Computed values

When orthorhombic VTiHf2O8 (Imm2) is calculated with TPSS (remark: doubtful: it includes the strain energy of another functional's geometry), the ΔE_f is -3.1 eV per atom. When hafnium incorporated on the iridium sublattice (Hf_Ir) (13-fold site) in tetragonal Ir3Si (I4/mcm) (1 in every 24 substituted) is calculated with r2SCAN+SOC, the electronic DOS in a window of about ±0.4 eV centered on the Fermi energy is 0.530 states/eV per atom. We ran DFT-PBEsol on tetragonal ZnNb4Ti4(100) surface (I4/mmm) (9.4 Å slab) and found that its surface energy is 2.3 J m⁻². We ran DFT-PBEsol on the neutral manganese vacancy (V_Mn) in rhombohedral GaIrRuMn (R3m) (32-atom simulation cell) and found that its average outward breathing displacement of the defect's nearest neighbours is 0.031 angstrom and its maximum displacement of a host atom from its unrelaxed position is 0.058 angstrom. We ran SG4 on hexagonal PtCaAs(11-20) surface (P-6m2) (4.2 Å slab) and found that its WF is 3.5 eV. We ran DFT-PBEsol on tetragonal SnRh2BaAs (I4mm) and found that its electronic DOS in a window of about ±0.4 eV centered on the Fermi energy is 0.497 states/eV per atom. When cubic Zn3MgSe4 (P-43m) is calculated with r2SCAN+rVV10, the calculated largest energy gap near the Fermi level is 2.131 eV and the calculated energy of the lowest unoccupied state relative to the highest occupied state is 2.131 eV. When a sheet of Hf2STe3 (C2/m) (1 layer) is calculated with HSE06+D3(BJ), the E_vac − E_VBM is 5.0 eV. When tetragonal Ga5MoHf2 (I4/mmm) is calculated with r2SCAN+SOC, the electronic DOS in a window of about ±0.4 eV centered on the Fermi energy is 0.457 states/eV per atom. We ran DFT-PBEsol on tetragonal CrNa2KO4 (I-42m) and found that its V/N is 15 Å³/atom. We ran DFT (LDA) on lead incorporated on the indium sublattice (Pb_In) (site 2 of 2) in trigonal In3Sc9N2 (P-3m1) (1 in every 6 substituted) (remark: doubtful: it includes the strain energy of another functional's geometry) and found that its substitution energy is 0.1 eV. We ran hybrid DFT (HSE06) on orthorhombic IrLaCa2(100) surface (Pnma) (7.5 Å slab) and found that its calculated bandgap is 0.0 eV. When calcium incorporated on the hafnium sublattice (Ca_Hf) in cubic hafnium(IV) nitride (1 in every 12 substituted) is calculated with hybrid DFT (HSE06), the calculated largest energy gap near the Fermi level is 2.003 eV and the calculated energy of the lowest unoccupied state relative to the highest occupied state is 0.000 eV. In experiments on undoped Hf3N4 (cubic Th3P4 type, I-43d), the band gap is 1.8 eV (nearly direct; spectroscopy combined with theory, soft X-ray spectroscopy). When tetragonal CrMoTa4(110) surface (P4/mmm) (11.2 Å slab) is calculated with DFT (r2SCAN), the electronic DOS in a window of about ±0.2 eV centered on the Fermi energy is 0.866 states/eV per atom. When arsenic incorporated on the silicon sublattice (As_Si) (site 1 of 5) in trigonal NiCo2VSi5 (P3m1) (1 in every 20 substituted) is calculated with DFT (r2SCAN), the substitution energy is 0.8 eV. We ran DFT (r2SCAN) on monoclinic ZnTi8Sb2(110) surface (C2/m) (7.8 Å slab) and found that its ⟨d_NN⟩ is 2.684 angstrom, its slab thickness d between the centres of the outermost atoms is 6.699 angstrom and its minimum interatomic distance is 2.551 angstrom. We ran hybrid DFT (HSE06) on tetragonal Sc5GeTe4(110) surface (I4/m) (12.9 Å slab) and found that its electronic DOS in a window of about ±0.2 eV centered on the Fermi energy is 0.495 states/eV per atom. We ran DFT-PBEsol on a neutral zinc interstitial (Zn_i) in trigonal Zn5Cd3S4Se4 (P3m1) (48-atom simulation cell) and found that its calculated largest energy gap near the Fermi level is 0.403 eV and its calculated energy of the lowest unoccupied state relative to the highest occupied state is 0.226 eV. We ran DFT (r2SCAN) on rhombohedral ZnCo2Y(11-20) surface (R3m) (6.0 Å slab) and found that its calculated bandgap is 0.0 eV. We ran DFT-PBEsol on a neutral copper interstitial (Cu_i) in monoclinic NbCsP2O8 (C2/m) (36-atom simulation cell, with respect to the elemental phases) and found that its formation energy is 1.8 eV. We ran DFT (r2SCAN) on the neutral copper vacancy (V_Cu) (site 2 of 3) in monoclinic Cu5Na8O10 (Cm) (46-atom simulation cell) and found that its electronic DOS in a window of about ±0.4 eV centered on the Fermi energy is 0.190 states/eV per atom, its spin polarization near the Fermi level is 69.24 %, its net spin magnetization integrated over the cell is 3 Bohr magnetons and its maximum local spin moment is 0.415 Bohr magnetons. We ran r2SCAN-L on tetragonal In2TaTi(110) surface (P4/mmm) (6.2 Å slab) and found that its electronic DOS in a window of about ±0.2 eV centered on the Fermi energy is 1.001 states/eV per atom. When mercury incorporated on the indium sublattice (Hg_In) (4-fold site) in monoclinic AlIn3Se6 (Cm) (1 in every 12 substituted) is calculated with rVV10, the maximum local spin moment is 0.086 Bohr magnetons. We ran hybrid DFT (HSE06) on tetragonal Au3Nb2(110) surface (I4/mmm) (4.1 Å slab) and found that its WF is 4.3 eV. When orthorhombic Ga6Mg2Ba (Immm) is calculated with PET-OMat-S (machine-learned potential), the V/N is 23 Å³/atom. When a neutral molybdenum interstitial (Mo_i) in orthorhombic ReVMo2Te8 (Imm2) (24-atom simulation cell) is calculated with r2SCAN+rVV10 (remark: doubtful: the moment doesn't fit the electron count, so bands are partly filled on this k-mesh), the net spin magnetization integrated over the cell is 1.001 Bohr magnetons and the maximum local spin moment is 1.484 Bohr magnetons. We ran DFT (r2SCAN) on zirconium incorporated on the hafnium sublattice (Zr_Hf) in orthorhombic AlNi2Hf2Sb (Fdd2) (1 in every 8 substituted) and found that its substitution energy is -0.2 eV. We ran PET-OMat-S (machine-learned potential) on Be substituting for Ni in L12 PtNi3 (Pm-3m) (1 in 24) and found that its substitution energy is -0.8 eV. We ran vdW-DF2 on trigonal CoFe5(11-20) surface (P-3m1) (5.9 Å slab) and found that its calculated bandgap is 0.0 eV. When the (010) surface of VNiGe (P21/m) (12.1 Å film) is calculated with r2SCAN+rVV10, the electronic DOS in a window of about ±0.2 eV centered on the Fermi energy is 0.736 states/eV per atom. We ran DFT-PBEsol on a (100)-oriented film of SnInZn2Ba (ca. 9 Å thick, in the ordered crystal's own setting, outermost In sites occupied by Ag) and found that its WF is 3.3 eV. We ran DFT (r2SCAN) on hexagonal In5NiY3(10-10) surface (P-62m) (6.4 Å slab) and found that its surface energy is 1.0 J m⁻².